Calculated properties

- Pt8Pd, (110) film, about 12 Å thick ({100} on the underlying cubic axes), with Ni for the outermost Pt: PBEsol WF 4.81 eV
- HfZr5N5 (space group C2/m), (100) surface, 9.6 Å film: BEEF-vdW WF 3.25 eV
- TiZr2N2(010) surface (space group C2/m, monoclinic), 6.9-Å-thick slab: PBEsol WF 3.40 eV
- Al3ZnLa3Si2(10-10) surface (space group P-62m, hexagonal), 18.7-Å-thick slab: LDA WF 2.69 eV
- CN, (010) slab, slab thickness of about 11 Å: r²SCAN WF 4.22 eV
- Nb2CSe2, Si_C defect in a sheet, site fraction 1/9: HISS (remark: doubtful: the cells may differ in a second way, such as a distortion that only some of them made, so their differences needn't come from the stated change) WF 5.34 eV
- AgZrHf(110) surface (space group P4/mmm, tetragonal), 9.0-Å-thick slab: LDA WF 3.45 eV
- Sn3Pd2RhYLa2, (010) slab, film thickness ca. 13 Å, Miller–Bravais indices {10-10} in the hexagonal parent, Lu substitution at the outermost La positions: SOGGA WF 3.51 eV
- GaTa4GeC2(11-20) surface (space group P-6m2, hexagonal), 7.9-Å-thick slab: SOGGA WF 4.07 eV
- GaPdY2(110) surface (space group P4/mmm, tetragonal), 7.4-Å-thick slab: N12 WF 3.12 eV
- Mo2Ti(110) surface (space group I4/mmm, tetragonal), 11.0-Å-thick slab: r²SCAN+SOC WF 4.54 eV
- NiCo4(100) surface (space group C2/m, monoclinic), 7.1-Å-thick slab: PBEsol WF 4.61 eV